Compound, Space group, Theory, Result
Li4MnSnW2O12, P1, r2SCAN+U, nearest neighbours (Mn–O) 1.82 Å; nearest neighbours (W–O) 1.83 Å; nearest neighbours (Li–O) 1.93 Å; nearest neighbours (Sn–O) 2.00 Å
NbMn2, P63/mmc, DFT-r2SCAN, nearest neighbours (Mn–Mn) 2.44 Å; nearest neighbours (Nb–Mn) 2.91 Å
SrCa2V2O8, R-3m, DFT-r2SCAN, nearest neighbours (V–O) 1.70 Å; nearest neighbours (Ca–O) 2.29 Å; nearest neighbours (Sr–O) 2.55 Å
monoclinic Sr₂MgB₂O₆, C2/m, DFT-r2SCAN, nearest neighbours (B–O) 1.37 Å; nearest neighbours (Mg–O) 2.07 Å; nearest neighbours (Sr–O) 2.58 Å
orthorhombic CuCa₂N, Cmcm, DFT-r2SCAN, nearest neighbours (Ca–N) 2.39 Å; nearest neighbours (Cu–Cu) 2.58 Å
HfTaMo, I4mm, DFT-r2SCAN, nearest neighbours (Ta–Mo) 2.72 Å; nearest neighbours (Hf–Mo) 2.89 Å
rhombohedral NiAgTe₂, R3̄m, DFT-r2SCAN, nearest neighbours (Ni–Te) 2.63 Å; nearest neighbours (Ag–Te) 2.99 Å
tetragonal GaZnCu₄TiSc, P4/mmm, DFT-r2SCAN, nearest neighbours (Cu–Zn) 2.56 Å; nearest neighbours (Ti–Cu) 2.56 Å; nearest neighbours (Cu–Ga) 2.67 Å; nearest neighbours (Sc–Cu) 2.67 Å